When AgAlSe<sub>2</sub>O<sub>8</sub> (C2/m) (under 2 GPa) is calculated with HLE17 (remark: doubtful), the directionally averaged hole effective mass (harmonic mean) is 5.459 m_0. We ran DFT (PBEsol) on BeZn<sub>3</sub>Se<sub>4</sub> (P-43m) (ε_[001] = +1.5%, uniaxial) and found that its directionally averaged hole effective mass (harmonic mean) is 0.316 m_0, its E<sub>strain</sub> is 0.931 meV atom⁻¹ and its σ<sub>uniaxial</sub> (tensile > 0) is 0.925 GPa. When BeMnS2 (I-42d) is calculated with LAK, the directionally averaged hole effective mass (harmonic mean) is 2.413 m_0, the largest local spin magnetic moment μ<sub>spin</sub> is 4.352 μ_B and the median optical transition energy is 7.529 eV. We ran DFT (PBEsol) on GaSe<sub>2</sub> (P1) (ε_[100] = +2.4%, uniaxial) and found that its directionally averaged hole effective mass (harmonic mean) is 1.633 m_0, its E<sub>strain</sub> is 2.779 meV atom⁻¹ and its σ<sub>uniaxial</sub> (tensile > 0) is 1.653 GPa. We ran HLE17 on C<sub>4</sub>H<sub>6</sub>Cl<sub>10</sub>Si<sub>4</sub> (P-1) and found that its directionally averaged hole effective mass (harmonic mean) is 2.740 m_0. When BaSnTi<sub>2</sub>O<sub>6</sub> (Cm) is calculated with LDA+U (remark: doubtful), the directionally averaged hole effective mass (harmonic mean) is 2.632 m_0. We ran PBEsol+D3 on InAl3P4 (Amm2) and found that its directionally averaged hole effective mass (harmonic mean) is 0.295 m_0. We ran LAK on Mg<sub>6</sub>Te<sub>5</sub>Se (C2/m) (ε_[010] = -3.6%, uniaxial) and found that its directionally averaged hole effective mass (harmonic mean) is 0.373 m_0, its E<sub>strain</sub> is 9.557 meV atom⁻¹ and its σ<sub>uniaxial</sub> (tensile > 0) is -3.374 GPa. When C<sub>2</sub>HgN<sub>2</sub> (I-42d) is calculated with rVV10, the directionally averaged hole effective mass (harmonic mean) is 2.493 m_0. When CsHgGaF6 (P312) is calculated with HSE06 hybrid DFT (remark: doubtful: two programs disagree under PBEsol), the directionally averaged hole effective mass (harmonic mean) is 8.649 m_0. We ran DFT (PBEsol) on Na2SrSe2 (P-3m1) (+2% biaxial strain in the (11-20) plane) and found that its directionally averaged hole effective mass (harmonic mean) is 0.594 m_0, its E<sub>strain</sub> is 3.375 meV atom⁻¹ and its avg. in-plane stress (+ = tension) is 1.141 GPa. We ran r2SCAN meta-GGA on Zn<sub>2</sub>CdTe<sub>3</sub> (Cmc2<sub>1</sub>) and found that its directionally averaged hole effective mass (harmonic mean) is 0.268 m_0. We ran r2SCAN+D3(BJ) on Ag<sub>4</sub>SeF<sub>2</sub> (I4/mmm) and found that its directionally averaged hole effective mass (harmonic mean) is 0.832 m_0. When ordered K<sub>2</sub>CuAs<sub>0.5</sub>Sb<sub>0.5</sub> (Amm2) (ε_[100] = -2%, uniaxial) is calculated with DFT-LDA, the directionally averaged hole effective mass (harmonic mean) is 1.413 m_0. We ran DFT-LDA on BaBi<sub>2</sub>S<sub>4</sub> (Cmcm) (remark: doubtful) and found that its directionally averaged hole effective mass (harmonic mean) is 0.388 m_0. When Ag<sub>2</sub>VPO<sub>6</sub> (C2/m) is calculated with HLE17, the directionally averaged hole effective mass (harmonic mean) is 3.677 m_0.